DFT results

Formula  Symmetry  Method  Result
SrSe4Br6  P-1, No. 2  r2SCAN+rVV10  shortest Se–Se distance 2.37 angstrom; nearest-neighbour bond length d(Se–Br) 2.54 angstrom; nearest-neighbour bond length d(Sr–Br) 2.96 angstrom
Zr3Co2Zn  P4/mmm, No. 123  r2SCAN  nearest-neighbour bond length d(Zr–Co) 2.78 angstrom; nearest-neighbour bond length d(Zr–Zn) 2.87 angstrom
Tl3WBr2Cl6  P-1, No. 2  r2SCAN+U+rVV10  nearest-neighbour bond length d(W–Cl) 2.29 angstrom; nearest-neighbour bond length d(Tl–Cl) 3.17 angstrom; nearest-neighbour bond length d(Tl–Br) 3.18 angstrom
AmSe2At2  P-1, No. 2  r2SCAN+rVV10  shortest Se–Se distance 2.30 angstrom; nearest-neighbour bond length d(Am–Se) 2.97 angstrom; nearest-neighbour bond length d(Am–At) 3.23 angstrom
SrYB12  Fm-3m  r2SCAN  shortest B–B distance 1.66 angstrom; nearest-neighbour bond length d(Sr–B) 3.04 angstrom; nearest-neighbour bond length d(Y–B) 3.04 angstrom
Ca2PtSn3  Fmmm, No. 69  r2SCAN  nearest-neighbour bond length d(Pt–Sn) 2.58 angstrom; nearest-neighbour bond length d(Ca–Pt) 3.37 angstrom; nearest-neighbour bond length d(Ca–Sn) 3.37 angstrom
Pu3Br7Cl  P3m1, No. 156  r2SCAN+rVV10  nearest-neighbour bond length d(Pu–Cl) 2.83 angstrom; nearest-neighbour bond length d(Pu–Br) 2.90 angstrom
NiPtGa4  P4/mmm  r2SCAN  nearest-neighbour bond length d(Ni–Ga) 2.44 angstrom; nearest-neighbour bond length d(Pt–Ga) 2.57 angstrom